First-principles data

| compound | space group | case | method | result |
|---|---|---|---|---|
| TiHfSi4 | F222, #22 | - | r²SCAN | maximum distance from Si to its first-shell neighbors 3.290 angstrom |
| V2Ti2Si2C | Cm, #8 | pressurized to 3 GPa | r²SCAN | maximum distance from Si to its first-shell neighbors 3.092 angstrom; relative change in volume ΔV/V_0 -1.964 % |